r2SCAN meta-GGA gives monoclinic ScZr5N6 in C2/m an imaginary part of the interband dielectric function at 0.5 eV of 139, an imaginary part of the interband dielectric function at 0.75 eV of 25, an imaginary part of the interband dielectric function at 1 eV of 8.5, an imaginary part of the interband dielectric function at 1.25 eV of 3.9, an imaginary part of the interband dielectric function at 1.5 eV of 2.0 and an imaginary part of the interband dielectric function at 2 eV of 0.78.
r²SCAN+rVV10 predicts that BaCaNi in P21/m has a mean atoms-in-molecules (AIM) basin volume for Ba of 41.9 Å3, a mean atoms-in-molecules (AIM) basin volume for Ca of 29.7 Å3 and a mean atoms-in-molecules (AIM) basin volume for Ni of 31.8 Å3.
r2SCAN meta-GGA predicts that monoclinic Al2S3 (aluminium sulfide) in Cc has a mean atoms-in-molecules (AIM) basin volume for Al of 5.3 Å3 and a mean atoms-in-molecules (AIM) basin volume for S of 32.8 Å3.
r²SCAN+rVV10 predicts that monoclinic NaAg2ThCl8 in P2/m has a minimum Ag–Cl interatomic distance of 2.51 angstrom, a minimum Th–Cl interatomic distance of 2.66 angstrom and a minimum Na–Cl interatomic distance of 2.72 angstrom.
r2SCAN meta-GGA predicts that tetragonal ZrMo3 in P4/mmm has a 4d-projected electron count per Zr site in the occupied bands of 3.1, an EF-referenced center of mass of the occupied Zr 4d partial DOS of -1.83 eV, a 4d-projected electron count per Mo site in the occupied bands of 5.2 and an EF-referenced center of mass of the occupied Mo 4d partial DOS of -2.23 eV.
r²SCAN shifted to the HSE06 gap predicts that orthorhombic BaPb3Ti4O12 in Pmm2 has a refractive index n (λ → ∞) of 2.34, a high-frequency dielectric constant of 5.48, a refractive index at a wavelength of 589 nm of 2.43, a birefringence in the long-wavelength limit of 0.005, a Δn(589 nm) of 0.019 and an Abbe number (νd) of 21.
r2SCAN meta-GGA gives trigonal KBiTeO6 in P312 a mean atoms-in-molecules (AIM) basin volume for K of 21.0 Å3, a mean atoms-in-molecules (AIM) basin volume for Bi of 13.2 Å3, a mean atoms-in-molecules (AIM) basin volume for Te of 8.8 Å3 and a mean atoms-in-molecules (AIM) basin volume for O of 17.2 Å3.
r2SCAN meta-GGA predicts that orthorhombic PbSbO2Br in Cmcm has a formation energy from the elements of -1.4 eV per atom.
r²SCAN+rVV10 shifted to the HSE06 gap predicts that GeO in Imm2 has a refractive index n (λ → ∞) of 2.02, a high-frequency dielectric constant of 4.07, a refractive index at a wavelength of 589 nm of 2.11, a birefringence in the long-wavelength limit of 0.275, a Δn(589 nm) of 0.340 and an Abbe number (νd) of 14. Experiment gives GeO (amorphous) a refractive index of 1.78.
r²SCAN with spin–orbit coupling predicts that hexagonal CoRu7 in P-6m2 has a magnetocrystalline anisotropy energy per unit volume of 0.085 MJ/m³ and a magnetocrystalline anisotropy energy of 0.056 meV per magnetic atom.
r²SCAN+U predicts that rhombohedral ZnCrF6 in R-3 has an on-site magnetic moment m_Cr of 1.65 μB.
r²SCAN+rVV10 gives orthorhombic Cs2KGaP2 in Ibam a 5p-projected electron count per Cs site in the occupied bands of 5.9, a centre of gravity of the occupied Cs 5p states with respect to the top of the valence band of -9.66 eV, a 3p-projected electron count per K site in the occupied bands of 6.0, a centre of gravity of the occupied K 3p states with respect to the top of the valence band of -14.69 eV, a 4s-projected electron count per Ga site in the occupied bands of 1.1 and a centre of gravity of the occupied Ga 4s states with respect to the top of the valence band of -6.30 eV.
r2SCAN meta-GGA gives cubic Ba2AmTiO6 in Fm-3m a net magnetization of 0.0 Bohr magnetons per atom.
r2SCAN meta-GGA predicts that cubic Sc2IrAg in Fm-3m has an unscreened free-carrier plasma energy ħω_p of 4.66 eV, a lowest bulk plasmon energy of 12.63 eV, a plasmonic quality factor −ε1/ε2 at 633 nm of 0.25, an αs (opaque sample) of 45 %, a visible light transmittance of a 10 nm film of 42 % and an average interband ε₂ between 800 and 2500 nm of 29.
r²SCAN+rVV10 gives Tl3Y2SbS6 in C2/m a shear elastic modulus of 28.3 GPa, a Young's modulus E of 71.9 GPa, a ν of 0.27, a density of 5.95 g/cc, a B of 52.0 GPa and an elastic anisotropy (universal index) of 0.88.
r2SCAN meta-GGA predicts that Ir2InAl in P4/mmm has a minimum Ir–Al interatomic distance of 2.59 angstrom and a minimum Ir–In interatomic distance of 2.83 angstrom.
r2SCAN meta-GGA gives tetragonal CePd2Ge2 in I4/mmm a N_5d(EF) of Ce in states/(eV·Ce atom) of 0.59, a N_4f(EF) of Ce in states/(eV·Ce atom) of 0.74, a N_4d(EF) of Pd in states/(eV·Pd atom) of 0.31, a N_4s(EF) of Ge in states/(eV·Ge atom) of 0.046 and a N_4p(EF) of Ge in states/(eV·Ge atom) of 0.33.
r²SCAN+U predicts that MnPt3O6 in Cmmm has a shear elastic modulus of 76.7 GPa, a Young's modulus E of 206 GPa, a ν of 0.34, a density of 10.7 g/cc, a B of 216 GPa and an elastic anisotropy (universal index) of 0.99.
r2SCAN meta-GGA gives tetragonal YHf4Rh5 in P4/mmm (remark: metallic, and in good metals electrons carry most of the heat) a bulk-to-shear modulus ratio of 4.41, a longitudinal wave velocity of 4.11 km s⁻¹, a vt of 1.72 km s⁻¹, a mean sound velocity vm of 1.94 km s⁻¹, a Debye temperature TD of 221 K and a lower limit of lattice thermal conductivity of 0.61 W/(m·K).
r2SCAN meta-GGA predicts that hexagonal GdAuSn in P6_3mc has a V/N of 24 A^3/atom.
r²SCAN+rVV10 predicts that monoclinic Rb3GdBr2Cl4 in C2 has a formation energy from the elements of -2.3 eV per atom.
r²SCAN shifted to the HSE06 gap with spin–orbit coupling gives tetragonal Cs2InI5 in I4mm a theoretical onset–gap separation (E_onset − E_gap) of 0.16 eV, a threshold energy for direct absorption of 10 per micrometer of 3.08 eV, a direct-transition absorption coefficient α(589 nm) of 0.00 per μm and a theoretical maximum power conversion efficiency of a 0.5 μm thick solar cell from direct absorption of 14.8 %.
r²SCAN+U gives triclinic Ba4YPu3O12 in P-1 a net spin moment with SOC of 2.83 μB per formula unit.
r2SCAN meta-GGA gives trigonal YScAu2Ge2 in P3m1 a compression modulus of 107 GPa.
r2SCAN meta-GGA gives hexagonal Ba3Zn2Ga4 in P-6m2 a compression modulus of 39 GPa.
r2SCAN meta-GGA gives monoclinic LaRhPdSn2 in P2_1/m an imaginary part of the interband dielectric function at 0.5 eV of 81, an imaginary part of the interband dielectric function at 0.75 eV of 47, an imaginary part of the interband dielectric function at 1 eV of 33, an imaginary part of the interband dielectric function at 1.25 eV of 20, an imaginary part of the interband dielectric function at 1.5 eV of 14 and an imaginary part of the interband dielectric function at 2 eV of 10.
r2SCAN meta-GGA gives tetragonal Zr2MnFe in P4/mmm a mean atoms-in-molecules (AIM) basin volume for Zr of 16.0 Å3, a mean atoms-in-molecules (AIM) basin volume for Mn of 19.4 Å3 and a mean atoms-in-molecules (AIM) basin volume for Fe of 19.7 Å3.
HSE06 hybrid DFT gives trigonal CaCdCoF6 in P-31c a theoretical bandgap of 4.4 eV.
r2SCAN meta-GGA predicts that DyGa3 in R-3m has an intensity reflection coefficient at 450 nm of 66 %, an intensity reflection coefficient at 550 nm of 68 %, an intensity reflection coefficient at 633 nm of 69 % and an intensity reflection coefficient at 650 nm of 69 %.
r2SCAN meta-GGA gives Ba2PrRuO6 in Fm-3m a density of 6.50 g/cc.
r2SCAN meta-GGA gives Y2Pd3ZnAl4 in P-4m2 a plasma frequency of 5.08 eV, an rms band velocity at the Fermi level of 5.45 ×10⁵ m/s, a resistivity–mean free path product (ρλ) of 11.1 ×10⁻¹⁶ Ω m², a minimum plasma frequency of 3.56 eV, a ħω_p (max) of 5.69 eV and a ρλ along the most favorable axis of 8.82 ×10⁻¹⁶ Ω m².
r2SCAN meta-GGA predicts that YPt2Au in I-4m2 has a mean atoms-in-molecules (AIM) basin volume for Y of 12.7 Å3, a mean atoms-in-molecules (AIM) basin volume for Pt of 20.1 Å3 and a mean atoms-in-molecules (AIM) basin volume for Au of 19.3 Å3.